With r²SCAN, we obtain for Ca3Al5 (Cmcm) a permittivity at 633 nm (ε1) of -0.23 and a permittivity at 633 nm (ε2) of 25.
Calculations on orthorhombic Ca3 Rh1 Zn2 (Pnma) with r²SCAN yield an electrons per atom (filled shells, Rh 4d) of 9.0, a band centre from the Fermi level (filled shells, Rh 4d) of -2.16 eV, an electrons per atom (filled shells, Zn 3d) of 10 and a band centre from the Fermi level (filled shells, Zn 3d) of -7.34 eV.
With r2SCAN+rVV10, we obtain for orthorhombic Si1 Te3 Y4 (Cmmm) a mean interband ε2 from 800 to 2500 nm of 6.2.
Calculations on monoclinic C10H10CdCl2N2S2 (C2/c) with r2SCAN+rVV10 yield a nearest neighbours (N–H) of 1.03 Å, a nearest neighbours (H–C) of 1.08 Å, a nearest neighbours (N–C) of 1.35 Å, a nearest neighbours (C–S) of 1.72 Å, a nearest neighbours (H–Cl) of 2.12 Å and a nearest neighbours (Cd–Cl) of 2.49 Å.
With r²SCAN, we obtain for tetragonal H4 Pd1 Rb2 (P4_2/mnm) a mean Bader basin volume (Rb) of 30.2 Å³, a mean Bader basin volume (Pd) of 28.0 Å³ and a mean Bader basin volume (H) of 12.1 Å³.
With r2SCAN+rVV10, we obtain for tetragonal Ba1 Hf1 S2 Se1 (P4/mmm) a formation energy of -2.04 eV per atom.
With r²SCAN, we obtain for ternary skutterudite Rh2Ge3Se3 (R-3) a distance to the next valence band of 0.92 eV.
With r²SCAN, we obtain for monoclinic Ca2 Ge2 Pd1 (C2/m) an interband ε2 (0.5 eV) of 34, an interband ε2 (0.75 eV) of 23, an interband ε2 (1 eV) of 13, an interband ε2 (1.25 eV) of 11, an interband ε2 (1.5 eV) of 11 and an interband ε2 (2 eV) of 12.
Calculations on K2CuPu3O12 (C2/m) with r²SCAN yield a formation energy of -2.22 eV per atom.
With r2SCAN+rVV10, we obtain for triclinic C16H18Cl2N2O10Pd (P-1) a calculated least direct gap of 2.55 eV.
Calculations on C4H2N5O6Rb (Pc) with r2SCAN+rVV10 yield an elastic constant (C46) of 1.4 GPa.
With r²SCAN, we obtain for hexagonal In1 Pt1 Zr1 (P-62m) a shear modulus of 65.8 GPa, a Young's modulus of 173 GPa, a Poisson ratio of 0.31, a density of 11.3 g/cm³, a hydrostatic bulk modulus of 152 GPa and a universal anisotropy index of 0.30.